triclinic CsSnPO4 (P-1) by DFT (r2SCAN) → density 3.91 g/cm³, cohesive energy 4.85 eV/atom
orthorhombic MoP2 (Cmc21) by DFT (PBE) → density 5.90 g/cm³, energy above competing phases -42 meV/atom, cohesive energy 4.97 eV/atom, states at Fermi level 0.18 per eV per atom
K4Cu3Cl8 (Cmmm) by r²SCAN+rVV10 → calculated band gap 0.09 eV
CsCr2F6 (C2) by DFT (r2SCAN) → energy of formation -2.96 eV per atom
trigonal Sc3AlO3N2 (P3m1) by DFT (r2SCAN) → energy of formation -2.93 eV per atom
LuYCo6B4 (P6/mmm) by DFT (r2SCAN) → bulk modulus 216 GPa
hexagonal CsLuBr3 (P63/mmc) by DFT (r2SCAN) → density 5.24 g/cm³, energy above competing phases 133 meV/atom, cohesive energy 3.66 eV/atom, states at Fermi level 0.33 per eV per atom
orthorhombic RhSbSe2S (Pnma) by r²SCAN+rVV10 → energy of formation -0.46 eV per atom
monoclinic CsPdF5 (P21) by r²SCAN+rVV10 → calculated least direct gap 1.87 eV
rhombohedral Ni2VReO6 (R3) by DFT (r2SCAN) → volume 10.1 Å³ per atom
barite-type KClO4 by r²SCAN+rVV10 → density 2.68 g/cm³, energy above competing phases 5 meV/atom, cohesive energy 3.07 eV/atom [expt.: density 2.524 g/cm³ (orthorhombic, 284 K, listed as specific gravity)]
orthorhombic Tl2Ag2ZrS4 (C222) by hybrid DFT (HSE06) → calculated band gap 2.23 eV